| Formula | Space group | System | Theory | Remark | Slope of the formation energy with tensile biaxial strain in the (001) plane (charge -2, Fermi level at the valence band top) [meV/%] | Slope of the formation energy with tensile strain under uniaxial stress along [100] (charge -2, Fermi level at the valence band top, minimum over orientations) [meV/%] | Slope of the formation energy with tensile strain under uniaxial stress along [100] (charge -2, Fermi level at the valence band top, maximum over orientations) [meV/%] |
|---|---|---|---|---|---|---|---|
| α-Al2O3 | #167 | complex of Al-site Zn and an Al vacancy (Zn_Al–V_Al), charge-state-specific ground-state geometry | HSE06 | the supercell may bias an open shell's anisotropy; not checked against measurements | -402 | -155 | -117 |